Simulation summary

delta-potassium hexafluoroaluminate, +1% biaxial strain in the (001) plane / DFT (LDA) / theoretical band gap 5.97 eV
Ga$_2$Sn$_4$BiAs [Aem2, No. 39] / r2SCAN+SOC / density of states within about 0.4 eV of the Fermi level 0.122 states/eV per atom